Computed values

With r2SCAN meta-GGA, we obtain for the 102 O atoms in amorphous gallium zinc oxide with an atomic Ga:Zn ratio of 5:1 (melt-quench model no. 7, without defects) (remark: not checked against measurements; a learned potential made the glass) a mean initial-state ΔEB(O 1s) for the 39 sites with 2 Ga + 1 Zn coordination (zero at the mean of all O sites) of -0.11 eV, an O 1s XPS binding energy shift from the all-O average (initial-state approximation, mean of the 51 sites coordinated to 3 Ga) of 0.10 eV and a mean initial-state ΔEB(O 1s) for the 7 sites with 3 Ga + 1 Zn coordination (zero at the mean of all O sites) of 0.12 eV.